Relaxed structures from a DFT study of a free-standing (101) film of 6 cation layers cut from tetragonal (P42/nmc) HfO2; indexed on a 3.6 × 3.6 × 5.2 Å cell, with 2 H2O taken up on each face, doped with 1 Ti for Hf per 45 Å² cell

They can include metastable forms, forms that only their symmetry keeps from distorting, and reference structures, such as a clean host or a free molecule. Many lattices were held, and may come from another functional. Learned potentials proposed many of the starting structures, and made any amorphous part.

A film (8 H, 23 Hf, 52 O and 1 Ti atoms), relaxed in r2SCAN+rVV10:
84
Lattice="7.1306 0 0 3.5653 6.2695 0 0 0 34.2" pbc="T T F"
H 1.807 1.463 6.985
H 5.047 0.387 7.304
O 5.722 0.902 7.756
O 2.185 1.807 7.796
H 6.99 0.026 8.027
H 1.913 3.219 8.211
O 4.174 5.834 8.523
O 8.926 4.054 8.798
O 5.239 3.411 9.121
O 7.227 6.188 9.245
Hf 1.811 0.939 9.611
Hf 5.199 1.347 9.666
Hf 7.016 4.2 9.695
O 7.225 2.029 9.803
Hf 3.585 4.369 9.904
O 3.308 2.267 10.338
O 5.341 5.399 10.723
O 9.465 5.895 10.721
O 7.594 3.984 11.59
O 5.352 1.961 11.893
O 1.572 1.4 12.054
O 3.616 4.213 12.078
Hf 3.408 2.207 12.565
Hf 8.88 5.342 12.597
O 3.574 0.073 12.773
Hf 7.063 2.4 12.84
Hf 5.158 5.628 12.753
O 6.891 0.221 13.376
O 8.923 3.482 13.662
O 5.824 3.938 13.719
O 4.005 2.03 14.548
O 5.33 6.263 14.892
O 7.149 2.25 15
O 8.674 5.724 15.025
Hf 6.943 0.262 15.569
Hf 5.268 3.371 15.596
Hf 8.695 3.665 15.683
Hf 3.481 0.461 15.81
O 3.537 4.395 15.798
O 6.887 4.505 16.347
O 5.346 1.534 16.64
O 2.214 1.976 16.662
O 0.353 0.118 17.548
O 3.583 0.282 17.936
O 5.103 3.761 17.997
O 8.862 4.179 17.956
Hf 1.692 1.503 18.565
Hf 6.919 4.586 18.566
Hf 5.137 1.667 18.661
Hf 3.479 4.761 18.784
O 7.056 2.438 18.879
O 3.378 2.481 19.345
O 5.302 5.929 19.53
O 9.264 6.217 19.648
O 7.172 4.512 20.618
O 3.699 4.528 20.853
O 1.547 1.833 20.988
O 5.324 2.062 21.143
Hf 5.253 5.898 21.541
Hf 3.352 2.633 21.639
Hf 8.857 5.973 21.605
Hf 7.087 2.823 21.815
O 3.483 0.498 21.915
O 7.086 0.389 22.365
O 8.853 4.11 22.45
O 5.63 4.226 22.78
O 3.287 2.542 23.645
O 7.46 2.51 23.8
O 5.168 0.008 24.073
O 1.905 0.104 24.334
Hf 8.919 3.956 24.501
Hf 7.067 0.66 24.588
Ti 5.46 4.356 24.6
O 3.612 4.853 24.98
Hf 3.602 1.017 25.051
O 7.096 4.642 25.348
O 5.153 2.568 25.403
O 2.183 2.479 25.924
H 5.731 2.357 26.164
O 7.062 1.116 26.551
H 1.54 2.168 26.584
O 4.156 0.599 26.926
H 6.433 0.73 27.173
H 7.504 5.977 27.215

A film (8 H, 23 Hf, 52 O and 1 Ti atoms), relaxed in r2SCAN+rVV10:
84
Lattice="7.1306 0 0 3.5653 6.2695 0 0 0 34.4" pbc="T T F"
H 1.853 1.498 7.016
H 5.082 0.418 7.338
O 5.758 0.933 7.788
O 2.226 1.842 7.83
H 7.025 0.059 8.059
H 1.951 3.254 8.244
O 4.21 5.868 8.556
O 8.962 4.089 8.831
O 5.272 3.442 9.15
O 7.264 6.221 9.278
Hf 1.846 0.971 9.644
Hf 5.235 1.379 9.698
Hf 7.049 4.232 9.725
O 7.261 2.063 9.827
Hf 3.62 4.403 9.937
O 3.342 2.301 10.372
O 5.379 5.427 10.751
O 9.505 5.931 10.759
O 7.635 4.013 11.618
O 5.39 2.007 11.922
O 1.602 1.428 12.07
O 3.654 4.246 12.114
Hf 3.44 2.236 12.589
Hf 8.914 5.364 12.633
O 3.612 0.107 12.776
Hf 5.196 5.661 12.781
Hf 7.103 2.432 12.869
O 6.925 0.256 13.408
O 8.964 3.496 13.69
O 5.872 3.976 13.753
O 4.054 2.042 14.575
O 1.811 0.07 14.896
O 7.188 2.283 15.04
O 8.696 5.748 15.032
Hf 6.976 0.282 15.579
Hf 5.307 3.376 15.613
Hf 8.735 3.696 15.719
Hf 3.513 0.495 15.844
O 3.589 4.427 15.757
O 6.9 4.553 16.363
O 5.4 1.524 16.675
O 2.27 2.026 16.726
O 0.494 0.084 17.543
O 8.914 4.357 17.88
O 3.596 0.334 18.007
O 5.117 3.779 18
Hf 6.954 4.605 18.544
Hf 1.712 1.421 18.608
Hf 5.137 1.748 18.691
O 7.116 2.461 18.8
Hf 3.512 4.8 18.804
O 3.316 2.588 19.35
O 5.799 0.037 19.616
O 5.369 5.876 19.671
O 7.438 4.457 20.537
O 5.304 2.231 20.945
O 3.631 4.626 20.933
O 1.538 1.788 21.027
Hf 3.353 2.666 21.541
Hf 8.814 5.846 21.48
Hf 7.071 2.828 21.79
Hf 5.147 5.998 21.766
O 3.537 0.518 21.934
O 6.867 0.497 22.382
O 8.851 4.054 22.457
O 5.673 4.192 22.743
O 3.46 2.699 23.59
O 7.498 2.497 23.78
O 1.817 0.246 23.978
O 8.653 5.985 24.292
Ti 5.213 3.83 24.523
Hf 8.873 3.907 24.487
Hf 6.953 0.662 24.612
Hf 3.521 1.008 24.808
O 3.702 4.784 24.991
O 5.32 2.104 25.15
O 6.892 4.298 25.437
O 2.32 2.481 25.883
H 6.881 5.048 26.12
H 1.582 2.014 26.362
O 7.447 0.982 26.548
O 3.499 0.192 26.666
H 6.769 1.398 27.088
H 2.949 0.511 27.384

A film (8 H, 23 Hf, 52 O and 1 Ti atoms), relaxed in r2SCAN+rVV10:
84
Lattice="7.1306 0 0 3.5653 6.2695 0 0 0 34.2" pbc="T T F"
H 1.787 1.457 6.981
H 5.035 0.388 7.301
O 5.711 0.899 7.755
O 2.17 1.8 7.79
H 6.978 0.02 8.024
H 1.9 3.214 8.207
O 4.163 5.828 8.52
O 8.915 4.048 8.794
O 5.229 3.406 9.12
O 7.216 6.183 9.243
Hf 1.8 0.933 9.607
Hf 5.187 1.342 9.665
Hf 7.006 4.195 9.693
O 7.215 2.023 9.805
Hf 3.573 4.363 9.901
O 3.296 2.262 10.333
O 5.329 5.395 10.72
O 9.452 5.889 10.717
O 7.582 3.981 11.587
O 5.339 1.948 11.891
O 1.564 1.395 12.054
O 3.604 4.207 12.073
Hf 3.398 2.203 12.564
Hf 8.869 5.339 12.594
O 3.561 0.067 12.784
Hf 7.052 2.393 12.836
Hf 5.146 5.622 12.751
O 6.883 0.213 13.372
O 8.91 3.481 13.658
O 5.811 3.928 13.71
O 3.981 2.035 14.546
O 5.315 6.228 14.904
O 7.141 2.241 14.989
O 8.668 5.717 15.025
Hf 6.932 0.259 15.573
Hf 5.258 3.38 15.592
Hf 8.689 3.651 15.677
Hf 3.473 0.452 15.801
O 3.52 4.389 15.822
O 6.892 4.484 16.348
O 5.329 1.543 16.619
O 2.192 1.955 16.653
O 0.289 0.135 17.565
O 3.594 0.261 17.912
O 5.094 3.757 17.994
O 8.853 4.115 18.005
Hf 1.688 1.535 18.571
Hf 5.147 1.635 18.64
Hf 6.904 4.579 18.577
Hf 3.475 4.759 18.791
O 7.037 2.432 18.904
O 3.407 2.438 19.357
O 5.293 5.949 19.499
O 9.236 6.196 19.677
O 7.075 4.513 20.633
O 3.74 4.503 20.841
O 1.549 1.845 20.982
O 5.338 2.035 21.227
Hf 5.289 5.871 21.512
Hf 3.356 2.629 21.651
Hf 8.883 6.023 21.658
Hf 7.1 2.833 21.837
O 3.48 0.501 21.943
O 7.139 0.36 22.391
O 8.855 4.131 22.441
O 5.653 4.246 22.822
O 3.294 2.558 23.655
O 7.493 2.509 23.811
O 5.184 0.044 24.068
O 1.935 0.122 24.43
Hf 8.941 3.966 24.509
Hf 7.092 0.668 24.609
Ti 5.49 4.392 24.635
O 3.621 4.868 24.993
Hf 3.635 1.055 25.08
O 5.17 2.607 25.428
O 7.141 4.636 25.371
O 2.216 2.512 25.953
H 5.771 2.382 26.169
O 7.073 1.154 26.564
H 1.557 2.196 26.594
O 4.216 0.607 26.939
H 6.435 0.773 27.182
H 7.561 5.983 27.219

A film (8 H, 23 Hf, 52 O and 1 Ti atoms), relaxed in r2SCAN+rVV10:
84
Lattice="7.1306 0 0 3.5653 6.2695 0 0 0 34.7" pbc="T T F"
H 7.877 1.386 6.998
H 4.838 0.44 7.275
O 1.444 1.602 7.622
O 5.529 0.845 7.809
H 10.279 6.04 8.021
H 8.609 3.005 8.144
O 3.885 5.581 8.514
O 8.629 3.788 8.799
O 6.913 6.006 9.091
O 5.195 3.256 9.346
Hf 1.561 0.764 9.466
Hf 4.948 1.15 9.732
Hf 3.34 4.106 9.879
Hf 6.891 4.167 9.873
O 3.093 2.043 9.996
O 7.044 1.721 10.334
O 8.988 5.544 10.587
O 5.091 5.392 10.819
O 3.211 3.887 11.878
O 7.193 3.966 11.865
O 4.976 1.425 11.999
O 1.661 1.384 12.491
Hf 8.777 5.25 12.608
Hf 6.827 2.056 12.679
Hf 5.194 5.511 12.854
Hf 3.38 2.247 13.048
O 10.442 6.22 13.134
O 7.088 6.12 13.511
O 5.192 3.561 13.565
O 9.041 3.68 13.956
O 6.798 1.986 14.729
O 3.685 2.046 15.064
O 5.091 5.766 15.109
Hf 5.31 3.377 15.626
O 8.9 5.82 15.646
Hf 3.363 0.137 15.819
Hf 8.959 3.665 15.96
Hf 7.062 0.459 16.075
O 7.016 4.286 16.114
O 3.69 4.252 16.637
O 1.643 1.718 16.658
O 5.656 1.877 17.007
O 3.274 0.073 17.825
O 0.166 0.224 18.152
O 8.781 3.965 18.189
Hf 1.85 1.505 18.729
O 5.463 3.959 18.74
Hf 3.508 4.556 18.871
Hf 5.554 1.834 19.013
O 3.58 2.41 19.139
Hf 7.182 4.844 19.214
O 7.395 2.452 19.72
O 8.816 6.184 19.751
O 2.159 0.009 20.111
O 3.37 4.492 20.881
O 5.372 2.166 21.282
O 7.362 4.655 21.286
O 2.038 2.109 21.805
Hf 9.103 5.956 21.758
Hf 7.237 2.708 22.032
Hf 5.667 6.255 22.129
O 7.255 0.573 22.229
Hf 3.768 2.993 22.292
O 3.969 0.608 22.78
O 5.266 4.406 22.94
O 9.349 4.406 23.112
O 7.018 2.682 24.029
O 1.947 0.618 24.36
O 3.903 2.723 24.376
Ti 3.757 0.826 24.91
O 5.652 0.365 24.959
Hf 5.591 4.028 24.953
Hf 9.276 4.534 25.05
O 7.272 5.128 25.234
Hf 7.459 1.166 25.549
O 3.985 5.099 25.675
O 8.712 2.911 26.149
O 5.974 2.634 26.422
O 3.579 1.243 26.72
H 2.31 2.506 26.661
H 5.247 2.213 26.91
H 2.85 0.835 27.237
O 0.976 0.752 27.422
H 4.362 6.12 27.702

A film (8 H, 23 Hf, 52 O and 1 Ti atoms), relaxed in r2SCAN+rVV10:
84
Lattice="7.1306 0 0 3.5653 6.2695 0 0 0 34.3" pbc="T T F"
H 1.071 1.532 7.008
H 5.021 0.646 7.363
O 1.661 1.824 7.705
O 5.706 1.065 7.894
H 6.871 0.038 8.112
H 8.766 3.224 8.178
O 4.053 5.819 8.581
O 8.778 3.995 8.849
O 3.504 0.035 9.11
O 5.322 3.473 9.418
Hf 1.7 1.024 9.573
Hf 5.074 1.374 9.814
Hf 3.476 4.37 9.936
Hf 7.025 4.458 9.894
O 3.203 2.302 10.274
O 7.122 1.833 10.405
O 9.091 5.742 10.629
O 5.337 5.627 10.85
O 7.491 4.042 11.797
O 3.499 4.317 11.966
O 5.058 1.518 12.056
O 1.711 1.516 12.585
Hf 6.885 2.29 12.717
Hf 8.81 5.48 12.682
Hf 3.434 2.493 12.933
Hf 5.1 5.654 12.917
O 6.845 0.244 13.441
O 5.365 3.679 13.506
O 7.056 6.035 13.524
O 9.262 3.871 13.935
O 3.993 1.987 14.8
O 7.125 2.444 14.783
O 5.062 5.725 15.102
Hf 5.252 3.512 15.633
O 8.871 5.851 15.661
Hf 3.326 0.294 15.763
Hf 7.028 0.623 15.847
Hf 8.708 3.713 15.904
O 1.786 1.714 16.447
O 6.866 4.522 16.428
O 3.537 3.949 16.577
O 5.794 1.962 16.902
O 0.443 0.026 17.731
O 3.58 0.481 17.782
O 8.651 3.784 18.092
Hf 1.698 1.559 18.599
O 5.344 3.91 18.683
Hf 3.365 4.605 18.731
Hf 5.193 1.787 18.872
Hf 7.062 4.928 18.862
O 3.336 2.544 19.358
O 8.956 6.052 19.424
O 7.143 2.033 19.551
O 2.217 0.02 19.895
O 7.584 4.383 20.755
O 3.553 4.725 20.771
O 5.13 1.879 21.075
Hf 8.904 5.902 21.534
O 1.836 2.024 21.71
Hf 6.978 2.663 21.773
Hf 3.573 2.979 21.898
Hf 5.281 6.15 21.875
O 6.99 0.581 22.179
O 3.671 0.179 22.53
O 5.422 4.183 22.468
O 9.346 4.379 22.941
O 4.067 2.507 23.811
O 6.95 2.66 23.775
O 1.663 0.08 24.16
Hf 5.47 4.013 24.588
O 5.588 0.178 24.693
Hf 3.606 0.708 24.679
Ti 9.14 4.474 24.757
O 7.246 4.931 25.119
Hf 7.283 1.167 25.205
O 1.708 2.668 25.513
O 3.669 4.586 25.471
O 5.871 2.601 26.071
H 2.345 2.43 26.225
O 3.589 1.258 26.629
H 5.17 2.26 26.657
O 0.766 0.635 27.025
H 2.991 0.854 27.272
H 4.1 6.009 27.292

A film (8 H, 23 Hf, 52 O and 1 Ti atoms), relaxed in r2SCAN+rVV10:
84
Lattice="7.1306 0 0 3.5653 6.2695 0 0 0 34.2" pbc="T T F"
H 1.859 1.485 6.98
H 5.081 0.398 7.303
O 5.755 0.918 7.75
O 2.226 1.831 7.795
H 7.024 0.049 8.021
H 1.948 3.242 8.207
O 4.209 5.857 8.518
O 8.959 4.078 8.791
O 5.268 3.431 9.108
O 7.261 6.21 9.242
Hf 1.842 0.958 9.609
Hf 5.232 1.368 9.658
Hf 7.046 4.22 9.686
O 7.257 2.052 9.786
Hf 3.617 4.391 9.897
O 3.34 2.29 10.334
O 5.376 5.413 10.715
O 9.504 5.921 10.72
O 7.633 3.999 11.579
O 5.387 1.995 11.884
O 1.597 1.414 12.03
O 3.651 4.234 12.075
Hf 3.435 2.223 12.547
Hf 8.911 5.354 12.592
O 3.607 0.095 12.736
Hf 5.191 5.647 12.746
Hf 7.099 2.419 12.833
O 6.922 0.245 13.373
O 8.96 3.482 13.647
O 5.874 3.965 13.72
O 4.051 2.027 14.535
O 1.809 0.062 14.865
O 7.187 2.269 15.006
O 8.69 5.733 14.988
Hf 6.971 0.265 15.549
Hf 5.302 3.357 15.579
Hf 8.735 3.685 15.672
O 3.588 4.414 15.688
Hf 3.518 0.482 15.802
O 6.897 4.539 16.328
O 5.396 1.506 16.638
O 2.27 2.015 16.689
O 0.474 0.054 17.521
O 8.923 4.391 17.811
O 5.098 3.762 17.949
O 3.598 0.317 17.974
Hf 1.719 1.397 18.548
Hf 6.956 4.579 18.486
Hf 5.128 1.739 18.667
O 7.134 2.445 18.716
Hf 3.493 4.766 18.794
O 3.291 2.578 19.302
O 5.369 5.831 19.629
O 5.799 0.05 19.671
O 7.658 4.393 20.423
O 5.344 2.469 20.742
O 3.564 4.621 20.926
O 1.572 1.815 21.058
Ti 8.775 5.73 21.344
Hf 3.437 2.634 21.532
O 3.682 0.443 21.621
Hf 7.046 2.859 21.716
Hf 5.043 6.056 21.658
O 6.727 0.555 22.254
O 8.833 4.072 22.525
O 5.75 4.367 22.535
O 3.902 2.471 23.5
O 1.728 0.407 23.813
O 7.097 2.675 23.827
O 8.575 6.25 24.251
Hf 5.208 3.9 24.422
Hf 6.888 0.714 24.502
Hf 8.588 4.186 24.495
O 3.488 4.879 24.769
Hf 3.348 0.898 24.98
O 6.797 4.84 25.282
O 5.167 2.171 25.652
O 2.182 2.661 25.661
H 1.512 2.23 26.241
O 7.414 0.965 26.428
H 5.458 2.096 26.569
H 0.976 0.517 26.933
O 3.116 0.619 26.956
H 6.85 5.98 27.22

A film (8 H, 23 Hf, 52 O and 1 Ti atoms), relaxed in r2SCAN+rVV10:
84
Lattice="7.1306 0 0 3.5653 6.2695 0 0 0 34.1" pbc="T T F"
H 1.824 1.489 6.977
H 5.054 0.406 7.297
O 5.73 0.922 7.746
O 2.199 1.832 7.789
H 6.999 0.049 8.016
H 1.923 3.243 8.203
O 4.184 5.857 8.513
O 8.935 4.079 8.788
O 5.244 3.432 9.106
O 7.237 6.211 9.238
Hf 1.818 0.96 9.603
Hf 5.208 1.369 9.655
Hf 7.022 4.221 9.682
O 7.233 2.053 9.784
Hf 3.594 4.392 9.894
O 3.316 2.291 10.33
O 5.351 5.415 10.709
O 9.479 5.921 10.715
O 7.606 4.002 11.576
O 5.362 1.993 11.88
O 1.574 1.415 12.026
O 3.628 4.235 12.071
Hf 3.412 2.224 12.545
Hf 8.888 5.357 12.588
O 3.584 0.096 12.733
Hf 5.168 5.647 12.739
Hf 7.075 2.419 12.828
O 6.899 0.244 13.369
O 8.936 3.484 13.639
O 5.846 3.964 13.714
O 4.023 2.032 14.533
O 1.786 0.064 14.853
O 7.161 2.269 15
O 8.67 5.739 14.988
Hf 6.954 0.267 15.547
Hf 5.28 3.362 15.575
Hf 8.712 3.684 15.662
O 3.567 4.418 15.698
Hf 3.485 0.484 15.8
O 6.877 4.541 16.311
O 5.369 1.505 16.634
O 2.244 2.022 16.687
O 0.483 0.071 17.514
O 8.892 4.357 17.8
O 3.55 0.316 17.973
O 5.094 3.781 17.96
Hf 6.951 4.584 18.479
Hf 1.688 1.425 18.566
Hf 5.108 1.729 18.648
O 7.086 2.458 18.748
Hf 3.457 4.774 18.775
O 3.307 2.577 19.285
O 5.797 0.059 19.589
O 5.326 5.838 19.657
O 7.603 4.432 20.421
O 1.51 1.814 20.908
O 5.285 2.213 20.898
O 3.521 4.602 20.868
Hf 3.336 2.637 21.515
Hf 8.829 5.842 21.486
Ti 5.137 6.064 21.506
Hf 7.036 2.867 21.639
O 3.41 0.462 21.682
O 7.022 0.489 22.241
O 5.693 4.456 22.391
O 8.852 3.973 22.495
O 3.859 2.575 23.484
O 7.055 2.681 23.719
O 8.636 6.258 23.895
O 1.744 0.2 24.052
Hf 5.24 4.084 24.327
Hf 6.933 0.727 24.473
Hf 8.665 4.116 24.475
Hf 3.469 0.921 24.895
O 3.435 4.88 24.882
O 6.944 4.817 25.237
O 5.218 2.255 25.511
O 2.119 2.52 25.606
H 1.482 2.069 26.218
H 5.451 2.137 26.442
O 7.308 0.979 26.457
O 3.594 0.636 26.857
H 0.552 0.31 27.032
H 7.12 5.984 27.123

A film (8 H, 23 Hf, 52 O and 1 Ti atoms), relaxed in r2SCAN+rVV10:
84
Lattice="7.1306 0 0 3.5653 6.2695 0 0 0 34.2" pbc="T T F"
H 1.816 1.505 7.016
H 5.047 0.421 7.332
O 5.722 0.939 7.781
O 2.191 1.849 7.829
H 6.99 0.066 8.054
H 1.915 3.258 8.241
O 4.175 5.875 8.551
O 8.927 4.096 8.825
O 5.236 3.448 9.142
O 7.229 6.227 9.274
Hf 1.81 0.976 9.642
Hf 5.2 1.385 9.691
Hf 7.014 4.237 9.718
O 7.225 2.07 9.819
Hf 3.585 4.408 9.93
O 3.308 2.307 10.365
O 5.345 5.43 10.746
O 9.471 5.937 10.753
O 7.602 4.015 11.612
O 5.357 2.014 11.913
O 1.567 1.429 12.06
O 3.621 4.25 12.109
Hf 3.406 2.238 12.579
Hf 8.882 5.366 12.625
O 3.579 0.11 12.767
Hf 5.162 5.662 12.776
Hf 7.069 2.434 12.863
O 6.891 0.261 13.4
O 8.931 3.493 13.681
O 5.846 3.982 13.753
O 4.03 2.042 14.561
O 1.778 0.078 14.891
O 7.159 2.284 15.039
O 8.662 5.742 15.017
Hf 6.942 0.28 15.572
Hf 5.272 3.374 15.612
Hf 8.702 3.696 15.706
O 3.556 4.428 15.733
Hf 3.488 0.492 15.83
O 6.869 4.554 16.362
O 5.361 1.516 16.66
O 2.264 2.035 16.714
O 0.451 0.082 17.539
O 8.893 4.363 17.874
O 3.576 0.324 17.987
O 5.069 3.776 17.989
Hf 6.922 4.592 18.528
Hf 1.697 1.441 18.575
Hf 5.13 1.727 18.681
O 7.1 2.467 18.666
Hf 3.474 4.802 18.807
O 3.315 2.551 19.379
O 5.344 5.868 19.624
O 5.767 0.058 19.676
O 7.515 4.344 20.524
O 5.425 2.413 20.903
O 3.574 4.618 20.924
O 1.403 1.885 21.043
Hf 8.786 5.768 21.549
O 3.505 0.55 21.622
Hf 3.314 2.651 21.564
Ti 6.98 2.925 21.692
Hf 5.08 6.082 21.652
O 6.828 0.49 22.341
O 5.802 4.388 22.547
O 8.919 3.939 22.553
O 3.917 2.469 23.518
O 7.086 2.65 23.746
O 1.734 0.337 23.89
O 8.549 6.167 24.003
Hf 5.225 3.895 24.396
Hf 6.876 0.685 24.479
Hf 8.599 4.083 24.511
O 3.466 4.844 24.817
Hf 3.394 0.856 24.946
O 6.851 4.772 25.305
O 5.258 2.07 25.574
O 2.18 2.562 25.67
H 1.518 2.093 26.241
O 7.425 0.914 26.434
H 5.503 1.985 26.505
O 3.344 0.584 26.926
H 0.872 0.348 26.956
H 7.002 5.933 27.184

A film (8 H, 23 Hf, 52 O and 1 Ti atoms), relaxed in r2SCAN+rVV10:
84
Lattice="7.1306 0 0 3.5653 6.2695 0 0 0 34.1" pbc="T T F"
H 1.718 1.578 6.99
H 5.036 0.544 7.295
O 5.709 1.046 7.764
O 2.116 1.927 7.789
H 6.968 0.156 8.031
H 9.005 3.337 8.203
O 4.15 5.963 8.529
O 8.898 4.171 8.795
O 5.229 3.537 9.134
O 3.634 0.052 9.238
Hf 1.787 1.069 9.619
Hf 5.173 1.471 9.676
Hf 6.998 4.339 9.701
O 7.2 2.151 9.876
Hf 3.557 4.493 9.902
O 3.29 2.393 10.326
O 5.319 5.537 10.729
O 9.423 6.002 10.707
O 7.543 4.151 11.602
O 5.303 1.982 11.922
O 1.593 1.517 12.075
O 3.586 4.332 12.056
Hf 3.39 2.352 12.591
Hf 8.867 5.495 12.612
Hf 7.046 2.511 12.807
Hf 5.142 5.725 12.766
O 3.543 0.183 12.978
O 6.911 0.323 13.372
O 8.891 3.649 13.646
O 5.741 3.98 13.655
O 3.843 2.252 14.593
O 7.135 2.348 14.92
O 5.273 6.133 14.978
O 8.76 5.831 15.056
Hf 6.955 0.425 15.627
Hf 5.285 3.554 15.604
Hf 3.496 0.542 15.713
Hf 8.736 3.712 15.694
O 3.53 4.478 16.114
O 6.968 4.561 16.299
O 5.305 1.726 16.553
O 1.994 1.874 16.563
O 7.086 0.333 17.693
O 3.635 0.352 17.785
O 5.271 3.811 18.024
O 8.852 4.023 17.96
Hf 1.778 1.6 18.556
Hf 5.28 1.613 18.639
Hf 3.538 4.748 18.607
Hf 7.018 4.736 18.617
O 3.466 2.512 19.206
O 7.162 2.455 19.156
O 5.333 6.038 19.398
O 8.878 5.984 19.625
O 6.796 4.506 20.638
O 3.717 4.626 20.62
O 5.305 1.97 20.838
O 1.802 1.731 21.009
Hf 7.144 2.665 21.418
Hf 3.541 2.769 21.519
Hf 5.342 5.833 21.537
Ti 8.995 5.894 21.493
O 6.993 0.477 22.037
O 8.921 4.113 22.138
O 3.776 0.258 22.154
O 5.104 3.96 22.521
O 7.258 2.701 23.446
O 3.128 2.385 23.509
O 5.289 6.2 23.857
O 9.176 5.877 24.058
Hf 8.925 3.823 24.279
Hf 3.767 0.558 24.425
Hf 7.146 0.925 24.54
Hf 5.447 3.866 24.45
O 5.335 1.933 24.955
O 7.142 4.762 24.975
O 3.623 4.136 25.399
O 8.35 2.348 25.642
H 3.587 4.964 26.008
H 1.962 1.895 26.136
O 3.193 0.917 26.342
O 7.134 0.102 26.408
H 3.868 1.352 26.871
H 0.57 0.428 27.11

A film (8 H, 23 Hf, 52 O and 1 Ti atoms), relaxed in r2SCAN+rVV10:
84
Lattice="7.1306 0 0 3.5653 6.2695 0 0 0 33.9" pbc="T T F"
H 1.714 1.57 6.978
H 5.035 0.536 7.28
O 5.71 1.034 7.75
O 2.121 1.915 7.775
H 6.971 0.142 8.018
H 9.009 3.326 8.191
O 4.152 5.951 8.517
O 8.902 4.16 8.783
O 5.231 3.527 9.123
O 3.637 0.04 9.227
Hf 1.791 1.057 9.605
Hf 5.177 1.459 9.662
Hf 7.001 4.327 9.689
O 7.203 2.14 9.858
Hf 3.561 4.482 9.892
O 3.292 2.381 10.314
O 5.322 5.526 10.717
O 9.426 5.991 10.696
O 7.547 4.137 11.59
O 5.307 1.978 11.907
O 3.59 4.321 12.046
O 1.593 1.507 12.063
Hf 3.392 2.339 12.576
Hf 8.869 5.482 12.6
Hf 7.048 2.501 12.798
Hf 5.144 5.716 12.755
O 3.546 0.173 12.956
O 6.911 0.314 13.361
O 8.895 3.635 13.636
O 5.748 3.974 13.648
O 3.854 2.237 14.577
O 7.139 2.338 14.913
O 8.757 5.819 15.042
O 5.277 6.135 14.963
Hf 6.954 0.411 15.613
Hf 5.287 3.539 15.593
Hf 3.497 0.534 15.703
Hf 8.736 3.703 15.683
O 3.532 4.47 16.092
O 6.966 4.553 16.29
O 5.308 1.712 16.544
O 2.009 1.872 16.557
O 7.097 0.322 17.68
O 3.639 0.343 17.778
O 8.855 4.023 17.947
O 5.268 3.8 18.011
Hf 1.781 1.586 18.548
Hf 5.278 1.603 18.631
Hf 3.539 4.741 18.6
Hf 7.017 4.724 18.599
O 7.162 2.449 19.135
O 3.468 2.503 19.2
O 5.339 6.023 19.389
O 8.888 5.978 19.623
O 6.807 4.5 20.628
O 3.721 4.623 20.611
O 5.312 1.961 20.832
O 1.797 1.719 20.99
Hf 7.149 2.662 21.396
Hf 3.542 2.76 21.514
Hf 5.347 5.813 21.531
Ti 8.991 5.876 21.494
O 3.775 0.241 22.137
O 6.995 0.466 22.074
O 8.941 4.106 22.141
O 5.088 3.954 22.519
O 7.255 2.699 23.411
O 3.119 2.347 23.489
O 5.3 6.196 23.846
O 9.15 5.883 24.041
Hf 8.957 3.819 24.3
Hf 3.753 0.537 24.426
Hf 7.135 0.928 24.41
Hf 5.403 3.85 24.466
O 5.342 1.907 24.972
O 7.133 4.741 24.973
O 3.614 4.172 25.336
O 8.319 2.305 25.603
H 1.93 1.864 26.104
H 3.616 5.293 26.122
O 3.146 0.878 26.35
O 0.057 0.058 26.411
H 0.853 0.252 26.922
H 3.803 1.313 26.901

A film (8 H, 23 Hf, 52 O and 1 Ti atoms), relaxed in r2SCAN+rVV10:
84
Lattice="7.1306 0 0 3.5653 6.2695 0 0 0 34.1" pbc="T T F"
H 1.665 1.53 6.977
H 5.071 0.559 7.245
O 5.741 1.043 7.736
O 2.077 1.899 7.76
H 7.008 0.136 7.993
H 9.002 3.296 8.158
O 4.182 5.947 8.495
O 8.914 4.128 8.76
O 5.283 3.509 9.105
O 3.65 0.037 9.192
Hf 1.816 1.056 9.609
Hf 5.199 1.436 9.648
Hf 7.03 4.336 9.675
Hf 3.585 4.459 9.852
O 7.218 2.121 9.971
O 3.344 2.362 10.277
O 9.435 5.947 10.636
O 5.333 5.525 10.684
O 7.501 4.199 11.594
O 1.69 1.483 12.044
O 5.303 1.788 11.953
O 3.608 4.288 11.974
Hf 3.438 2.35 12.6
Hf 8.923 5.528 12.579
Hf 7.094 2.456 12.703
Hf 5.218 5.646 12.725
O 3.571 0.139 13.099
O 7.034 0.234 13.324
O 8.904 3.656 13.551
O 5.668 3.844 13.558
O 3.687 2.266 14.655
O 7.166 2.282 14.752
O 8.855 5.818 14.999
O 5.362 5.93 15.001
Hf 7.074 0.395 15.648
Hf 3.575 0.454 15.571
Hf 5.402 3.573 15.576
Hf 8.896 3.589 15.583
O 3.586 4.424 15.999
O 7.159 4.42 16.293
O 1.737 1.742 16.524
O 5.453 1.72 16.48
O 3.631 0.387 17.598
O 6.894 0.05 17.715
O 5.3 3.899 17.879
O 9.063 3.934 18.073
Hf 5.396 1.503 18.522
Ti 3.697 4.646 18.516
Hf 7.144 4.765 18.544
Hf 1.979 1.677 18.55
O 7.2 2.335 19.062
O 3.72 2.504 19.19
O 5.422 6.04 19.253
O 8.5 6.085 19.604
O 3.578 4.747 20.399
O 6.682 4.346 20.513
O 1.95 1.774 20.789
O 5.377 1.895 21.122
Hf 5.427 5.859 21.32
Hf 7.315 2.638 21.382
Hf 3.6 2.872 21.474
Hf 9.06 6.009 21.56
O 7.297 0.56 22.073
O 8.908 4.032 22.06
O 3.594 0.112 22.223
O 4.877 4.208 22.511
O 3.039 2.351 23.405
O 7.144 2.835 23.394
O 9.166 5.963 23.816
Hf 8.917 3.861 24.224
O 5.258 6.201 24.255
Hf 5.457 4.024 24.412
Hf 3.719 0.621 24.453
Hf 7.108 1.02 24.503
O 5.265 2.04 24.878
O 7.229 4.816 24.983
O 3.566 4.184 25.337
O 8.314 2.394 25.592
H 3.458 5.024 25.923
H 1.93 1.932 26.093
O 6.781 0.161 26.333
O 3.186 1.048 26.367
H 3.858 1.548 26.838
H 7.202 0.502 27.123
